Computed values

Calculations on CuBS2 (Pca21) with DFT-r2SCAN yield an elastic shear modulus of 70 GPa and a Young's modulus of elasticity of 176 GPa. With r2SCAN+rVV10, we obtain for Sr2BiI (C2/c) a calculated band gap E_g of 1.23 eV.